First-principles data

Cu2HfS2Se (001) (space group C2/m, monoclinic), slab thickness = 6.6 Å
functional: r²SCAN
CBM depth below vacuum: 3.71 eV

TiPo (space group P63/mmc, hexagonal), Mn dopant on a Ti site, sublattice concentration 1/18
functional: DFT-LDA
remark: doubtful: it includes the strain energy of another functional's geometry
substitution energy E_sub: 1.15 eV

TlHF2 (space group I4/mcm), (100) surface, 8.8 Å film
functional: HSE
VBM depth below vacuum: 7.70 eV

Mg5Zn (space group R32, rhombohedral)
functional: GGA-PBEsol
density of states within about 0.2 eV of the Fermi energy: 0.354 states/eV per atom

D022 niobium trialuminide, As dopant on an Al site (site 1 of 2), sublattice concentration 1/27
functional: GGA-PBEsol
substitution energy E_sub: 1.08 eV

IrPdSi2 (010) (space group P21/m, monoclinic), slab thickness = 8.8 Å
functional: HSE
calculated band gap: 0.00 eV

MnIr2Al4 (0001) (space group R-3m, rhombohedral), slab thickness = 20.1 Å
functional: PBEsol+SOC
work function: 4.18 eV

LuNiAl2 (001) (space group Cmcm, orthorhombic), slab thickness = 6.8 Å
functional: BLYP
density of states within about 0.2 eV of the Fermi energy: 0.767 states/eV per atom

AcFBrI (space group R3m), sheet, 3 layers
functional: TASK
remark: doubtful
CBM depth below vacuum: 1.78 eV

BaMg4Ge3 (space group P4/mmm, tetragonal), neutral interstitial Ge, 32-atom supercell
functional: r2SCAN+SOC
density of states within about 0.4 eV of the Fermi energy: 0.185 states/eV per atom

dimolybdenum carbide (space group I4/mcm, tetragonal)
functional: HSE
density of states within about 0.4 eV of the Fermi energy: 0.452 states/eV per atom

Co3Pd (space group I4/mmm), (100) surface, 3.6 Å film
functional: HISS
density of states within about 0.2 eV of the Fermi energy: 0.285 states/eV per atom
spin polarisation of the electronic states near the Fermi level: -1.97 %
largest atomic spin magnetic moment: 2.037 Bohr magnetons

hexagonal close-packed aluminum, Zn on a lattice site, sublattice concentration 1/48
functional: DFT-LDA
density of states within about 0.4 eV of the Fermi energy: 0.430 states/eV per atom

YSiO (11-20) (space group R-3m, rhombohedral), slab thickness = 7.5 Å
functional: EV93
remark: doubtful: the gap is so narrow that the bands may be crossed or inverted
calculated band gap: 0.11 eV

HfZr2Ga2 (space group P4/mbm)
functional: GGA-PBEsol
C33: 171.2 GPa
C44: 97.90 GPa
ν_H: 0.247
v_L (polycrystal): 5.117 km/s
transverse sound velocity v_t of the polycrystalline aggregate: 2.967 km/s
Debye temperature from elastic constants: 366.5 K

Zr3CuAl3Ge2 (space group P-62m, hexagonal), neutral vacancy on the Ge sublattice, 27-atom simulation cell, with respect to the elemental phases
functional: rev-vdW-DF2
remark: doubtful: it includes the strain energy of another functional's geometry
defect formation enthalpy ΔH_f: 2.67 eV

Rb4KH5 (space group R-3m)
functional: DFT-LDA
remark: doubtful
harmonic average of the effective mass of holes over crystal directions: 0.846 m₀

RbKAu2 (space group Amm2, orthorhombic)
functional: GGA-PBEsol
bulk modulus B_0: 18 GPa

Y6CoCu5 (001) (space group Immm, orthorhombic), slab thickness = 21.6 Å
functional: DFT-LDA
remark: doubtful: it includes the strain energy of another functional's geometry
surface energy γ: 1.24 J/m²

Ag2Ga2SSe3 (space group C2, monoclinic)
functional: HSE
calculated band gap: 1.62 eV

Cu8Zn4Si4TeSe15 (space group P1, triclinic)
functional: HSE
calculated largest E_g near the Fermi energy: 1.693 eV
calculated occupied-unoccupied gap: 1.693 eV

BaV2F6 (space group P-31m), (11-20) surface, 11.0 Å film
functional: GGA-PBEsol
remark: not the ground state
calculated band gap: 0.43 eV

YGaN2 (space group P3121)
functional: r²SCAN
volume: 13.8 A^3/atom

lithium ozonide (010) (space group Imm2, orthorhombic), slab thickness = 9.9 Å
functional: HSE
density of states within about 0.2 eV of the Fermi energy: 0.136 states/eV per atom